{"formula": "Sb2O3", "sg": "Pmmn", "experiment": "Sb2O3 (phase not stated): band gap 4.2 eV", "xc": "rev-vdW-DF2", "calculated band gap [eV]": 1.21}
{"formula": "tetragonal ordered Ba0.5Ca0.5NbO3", "sg": "P4/mmm", "xc": "GGA-PBEsol", "volume [Å³ per atom]": 13.0}